{"formula": "clean Ru(0001) surface", "case": "band of the skeletal bend at B bonded to two F and Ru (mixed with the skeletal bend at Ru bonded to B and 9 Ru; the lower in wavenumber of 2 such; one mode per cell) at the reacting site before the step F* + BF2* → BF3 (earlier: BF3 dissociates at its bond to F), in-plane cell area of 1.0 nm²", "xc": "rev-vdW-DF2", "remark": "not checked against measurements", "IR band intensity per simulation cell (electric field along the surface normal) [km/mol]": 0.0}
{"formula": "zincblende ZnS", "case": "zinc divacancy, lowest-energy structure taken separately for each charge", "xc": "DD-r2SCAN", "remark": "not checked against measurements", "relaxation volume in charge state -2 with the Fermi level at the valence band maximum [Å³]": -9.6, "relaxation volume of the defect with charge -2, electron chemical potential at the CBM [Å³]": -29.4, "(dE_f/dε_∥)_min over orientations, (001) biaxial strain, tension positive, q = -2, EF = E_VBM [meV/%]": 6, "(dE_f/dε_∥)_max over orientations, (001) biaxial strain, tension positive, q = -2, EF = E_VBM [meV/%]": 103, "lowest slope of formation energy vs. tensile strain among defect orientations, uniaxial stress along [110], charge -2, Fermi level at the valence band maximum [meV/%]": 0, "max. dE_f/dε over orientations (uniaxial stress ∥ [110], tensile ε > 0, q = -2, EF = E_VBM) [meV/%]": 85}